LDA on r2SCAN geometries predicts that slip by 1/2[1-10] on (111) in BN (space group F-43m) (in the shuffle set, with 2×10²⁰ free electrons per cm³) (remark: not checked against measurements) has an unstable stacking energy, atoms relaxed only perpendicular to the fault plane of 7240 mJ/m².

HSE06 on r2SCAN geometries predicts that slip by 1/3[2-1-10] on the (0001) plane in Cd1 Se1 (space group P6_3mc) (shuffle-type slip plane) (remark: not checked against measurements) has an unstable stacking energy, atoms relaxed only perpendicular to the fault plane of 541 mJ/m².

PBEsol on r2SCAN geometries gives slip by 1/6[11-2] on the (111) plane in As1 Ga1 (space group F-43m) (glide set, free-hole concentration of 2×10²⁰ cm⁻³) (remark: not checked against measurements) an unstable stacking energy, atoms relaxed only perpendicular to the fault plane of 1226 mJ/m² and a generalized stacking fault energy (GSFE) at the end of the slip path, relaxed only normal to the fault plane of 47.5 mJ/m².

r2SCAN meta-GGA gives slip by 1/2[1-11] on (110) in RhAl (space group Pm-3m) (under 3% compressive strain along the plane's normal, counting the work against that constant stress) (remark: not checked against measurements; the energy rises all the way to the end) an unstable stacking energy, atoms relaxed only perpendicular to the fault plane of 1673 mJ/m² and a fractional slip displacement at the energy maximum, relaxed only along the plane normal of 1.

HSE06 on r2SCAN geometries gives slip by 1/6[11-2] on (111) in Ge (space group Fd-3m) (in the glide set, with 2×10²⁰ free holes per cm³) (remark: not checked against measurements; the cell has little or no gap) an unstable stacking energy, atoms relaxed only perpendicular to the fault plane of 1674 mJ/m² and a generalized stacking fault energy (GSFE) at the end of the slip path, relaxed only normal to the fault plane of 65.7 mJ/m².